Within rev-vdW-DF2, CF on Ru(0001) is found to have a shortest C–Ru bond length between adsorbate and surface of 2.02 angstrom and an intra-adsorbate C–F bond length of 1.34 angstrom.
The Ga vacancy complexed with B incorporated on the Ga sublattice in GaN (C1-symmetric defect with net charge -3) was studied in DFT (r2SCAN) (remark: the defect has a further local mode, which wasn't calculated; further local modes may be missing), where its smallest bond length r(B–N) at the defect centre equals 1.510 angstrom and its total spin magnetic moment equals 0 Bohr magnetons.
tolbachite (CuCl₂) was studied in RPBE//rev-vdW-DF2 (remark: not checked against measurements; open d shells are described poorly without a U), where its Δ_fH at T = 298 K, harmonic, referenced to Cu(s) + Cl₂(g) at p(Cl₂) = 1 bar equals -0.450 eV atom⁻¹.
A Ga atom (neighbours O at 1.86, 1.89, 2.01 and 2.27 Å; nearest metal Zn at 3.00 Å; 1.81 Å from the defect) with the most spin in its sphere at an O vacancy holding one H (charge 0; as H on metal; the missing O was bonded to 2 Ga and 1 Zn; nearest metals Ga at 1.8 Å, Ga at 2.0 Å, Zn at 2.1 Å, Ga at 2.9 Å and Ga at 3.6 Å) in amorphous indium gallium zinc oxide with an atomic ratio of In:Ga:Zn = 1:4:1 was studied in HSE06 on r2SCAN geometries (remark: not checked against measurements; a learned potential made the glass; it may ionize in a larger cell; this method's Ga and In couplings were 30 to 70% too small in two measured radicals; the isotropic part lacks core polarization; this form is never the stable one in HSE06), where its Ga-69 isotropic HFCC equals 3952 MHz, its principal hyperfine parameter A_ii(⁶⁹Ga), smallest by absolute value equals 3886 MHz, its principal ⁶⁹Ga HFCC (middle in magnitude) equals 3888 MHz and its ⁶⁹Ga hyperfine tensor eigenvalue of greatest magnitude equals 4083 MHz.
Within LC-ωPBE-D3(BJ)/SMD//B3LYP-D4, the aqueous cleavage of the Si-Si bond of Si(SiH3)2(OH)-SiH3 (a cluster model of silicon) by NH2O⁻ (3 further explicit waters, etchant at 1 mol/L, associative path) (remark: this method missed its lab check) is found to have a ΔG(separated reactants → reactant complex) at 25 °C of -21.3 kJ/mol, a G_rel of the Si–O bond-forming, H-transfer transition state TS1 (25 °C, zero at separated reactants) of 17.7 kJ/mol, a ΔG of the first intermediate (adduct) vs. separated reactants at 25 °C of 2.3 kJ/mol, a relative Gibbs energy of TS2 (Si-Si cleavage, 25 °C, separated reactants = 0) of 35.0 kJ/mol, a ΔG(IM2) relative to isolated reactants (bond cleaved, new group on central atom, T = 25 °C) of 24.7 kJ/mol and a Gibbs free energy of TS3 (H transfer) relative to the separated reactants at 25 °C of 23.6 kJ/mol.
the gas-phase dissociation AlBr3(PMe3) → AlBr3 + PMe3 was studied in B2GP-PLYP-D3(BJ)//ωB97X-D3(BJ) (remark: not checked against measurements), where its 0 K bond dissociation energy equals 1.69 eV.
Within HSE06-D3(BJ)//r2SCAN+rVV10, the reaction O-H* + HfCp(NMe2)3 → O-Hf(C5H5)(NMe2)2* + HNMe2 (HfCp(NMe2)3 = (cyclopentadienyl)tris(dimethylamido)hafnium) at a full inhibitor layer of isopropanol (bound by iPrOH + OH* → C3H7O* + H2O; 5.0 per nm²), less one molecule per cell, on amorphous HfO2 with 6.7 OH per nm² (1.19 nm² cell) (remark: not checked against measurements; from a constrained structure, not a true saddle; one patch of a glass that a learned potential made) is found to have a TS energy relative to separated reactants of 3.70 eV, an activation energy from the adsorbed state of 4.45 eV and a shift of the transition-state energy by the inhibitor, inhibited less uninhibited surface, each at its best site of 5.45 eV.
The Frank partial at the edge of a vacancy-type faulted loop in SiC in F4̄3m (b = 1/3⟨111⟩, line direction ⟨110⟩, stacking fault on (111), lowest-energy core structure found, dislocation dipole array with core separation 13 Å) was studied in HSE06 on r2SCAN geometries (remark: this method missed its lab check; the cell has little or no gap, so it may not be converged), where its highest occupied electronic state of the two cores, referenced to the bulk valence band edge (bulk E_g = 2.23 eV) equals 1.95 eV and its lowest unoccupied level relative to the bulk VBM (over both cores, bulk band gap 2.23 eV) equals 2.28 eV.
an extra Mg atom in hydrogenated amorphous silicon nitride (SiN:H) with 20% H (mean over cells' lowest sites) was studied in DFT (r2SCAN) (remark: not checked against measurements; the glass is a bond-switching model; the guest binds to a flaw of the glass in some cells; a charge between them is left out, as it didn't stay on the guest), where its transition level (2+/0) above E_v equals 1.55 eV.
Sc,Ta-codoped polar orthorhombic ZrO₂ (Pca2₁) with 12.5% Sc and 12.5% Ta on the cation sites (stress-free cell, one SQS of composition Zr₂₄Sc₄Ta₄O₆₄, uniform +P to -P reversal, polar ↔ spacer layers) was studied in HSE06 on r2SCAN+rVV10 geometries (remark: another path to the same state is lower), where its theoretical band gap (at the transition state) equals 5.67 eV.
the gas-phase silylation Ga(CH3)3 + SiH2Cl2 → Ga(SiHCl2)(CH3)2 + CH4 was studied in ωB97M-V//ωB97X-D3(BJ) (remark: not checked against measurements), where its Δ_rH(298 K) equals -27.1 kJ/mol, its molar Gibbs energy change on reaction at 100 °C and a pressure of 1 bar equals -25.5 kJ/mol, its molar Gibbs energy change on reaction at 200 °C and a pressure of 1 bar equals -24.3 kJ/mol, its molar Gibbs energy change on reaction at 300 °C and a pressure of 1 bar equals -23.0 kJ/mol and its molar Gibbs energy change on reaction at 400 °C and a pressure of 1 bar equals -21.5 kJ/mol.
A Zn atom (bonded to 4 O; 3.27 Å from the defect) at interstitial H (charge +1; as a hydroxyl; nearest metals In at 2.6 Å, Ga at 2.7 Å, Zn at 2.7 Å, Zn at 2.8 Å and Ga at 3.0 Å) in non-crystalline InGaZnO₄ was studied in HSE06 on r2SCAN geometries (remark: such values missed their lab check; a learned potential made the glass), where its QCC C_Q for Zn-67 equals 16.1 MHz.
Bis(cyclopentadienyl)ruthenium adsorbed on a full inhibitor layer of butylphosphonic acid (bound by BuPO3H2 → PC4H10O3* + ½ H2; 5.4 per nm²), less one molecule per cell, on clean (111) facet of Cu (1.48 nm² periodic slab model) was studied in r2SCAN+rVV10 (remark: the reference layer relaxed to a lower form), where its minimum molecule–inhibitor H–H distance equals 2.24 angstrom, its Δz of the precursor's Ru from the undisturbed layer's top heavy atom, positive above it equals 2.7 angstrom and its net Bader charge of the adsorbed molecule equals 0.01 e.
a 5-atom Rh cluster on hydroxylated α-Al₂O₃(0001), with 15.3 bridging OH per nm² (most stable configuration found, no reaction with the surface) was studied in rev-vdW-DF2 (remark: the same calculation in r2SCAN+rVV10 missed its lab check), where its E_b = [n E_adatom/slab − E_cluster/slab − (n − 1) E_slab]/n equals 2.13 eV, its reaction energy for cluster(N) → cluster(N−1) + isolated adatom, all adsorbed equals 3.27 eV, its energy per atom relative to the bulk metal equals 2.61 eV, its binding energy per atom relative to free atoms (positive = bound) equals 3.50 eV and its E_3 + E_2 − E_N (adsorbed clusters, N the total number of atoms) equals 4.09 eV.
Within rev-vdW-DF2, splitting of Al(CH₃)₂I* into co-products Al(CH₃)I* and CH₃* on the (111) face of molybdenum (remark: this method puts whole depositions too far uphill) is found to have a ΔE_rxn (species adsorbed separately) of 0.04 eV.
the gas-phase DI channel e⁻ + AlH₂ → 2e⁻ + AlH⁺ + H was studied in PBE0-D3(BJ)//ωB97X-D3(BJ) (remark: not checked against measurements), where its thermodynamic threshold energy at 0 K equals 10.23 eV.
Within B3LYP-D4/C-PCM with no outer waters, [PtCl₂(OH)₄]²⁻ dissolved in water (octahedral, spin multiplicity 1) is found to have a largest harmonic vibrational wave number ν̃ of 3785 1/cm.
Within DD-RSH-CAM, Ge incorporated on the Pb sublattice in tetragonal PbTiO₃ (remark: a further charge may be stable) is found to have a maximum stable charge state of 2 e and a lower end of the stable charge-state range of 0.00 e.
the gas-phase reaction CoCp2 + H2 → CoCpH + CpH was studied in ωB97M-V//PBE0-D3(BJ) (remark: not checked against measurements; a ground state's spin is unsure; the products need a change of spin; oxidative addition wasn't searched), where its one-step activation enthalpy at 298 K relative to the separated reactants equals 153.5 kJ/mol, its one-step free-energy barrier at T = 298 K and p = 1 bar, measured from the isolated reactants equals 185 kJ/mol, its one-step free-energy barrier at T = 500 K and p = 1 bar, measured from the isolated reactants equals 207 kJ/mol and its one-step free-energy barrier at T = 700 K and p = 1 bar, measured from the isolated reactants equals 231 kJ/mol.
rutile TiO₂ (single-domain (111) film, 25% of the misfit to WO₂ accommodated elastically, C2/c structure, referred to ideal rutile axes a ≤ b, 0 K, constant-strain conditions) was studied in r2SCAN+rVV10 with PBEsol's Born charges and ε∞ (remark: this method missed its lab check; undoped rutile TiO2 comes out much too soft), where its secant permittivity along the film normal between ±1 MV/cm equals 212, its through-thickness polarization induced by a 1 MV/cm field equals 18.69 μC cm⁻² and its ESD (1 MV/cm, field normal to film) equals 8.90 J/cm³.
Within r2SCAN-D4//ωB97X-D3(BJ), the gas-phase dissociative ionization e⁻ + InMe3(OMe2) → InMe3⁺ + Me2O + 2 e⁻ (remark: not checked against measurements) is found to have a thermodynamic threshold energy at 0 K of 8.31 eV.
Within r2SCAN on r2SCAN+rVV10 geometries, the 180° polarization domain wall on (101̄0) in wurtzite-structure Al₀.₉₁₇Y₀.₀₈₃N (zigzag inversion domain wall IDB*, one random distribution of the alloying elements, 216 sites in the model) (remark: not checked against measurements) is found to have a γ_DW of 176 mJ/m² and a mean DW migration barrier, planar wall, per step of 529 mJ/m².
MoOF4 adsorbed on native oxide of molybdenum, modeled as amorphous MoO₃ with 4.1 OH per nm² (1.46 nm² periodic slab model) was studied in optB88-vdW//r2SCAN+rVV10 (remark: not checked against measurements; one patch of a glass that a learned potential made), where its adsorption energy of the intact molecule, negative when bound equals -1.00 eV.
Ga-doped monoclinic HfO₂ (P21/c) with Ga on 18.8% of cation sites and charge-compensating vacancies on 4.69% of O sites (fully relaxed Hf₂₆Ga₆O₆₁ supercell, one special quasi-random structure) was studied in r2SCAN+rVV10 (remark: not checked against measurements), where its average high-frequency dielectric constant ε_∞ equals 4.40.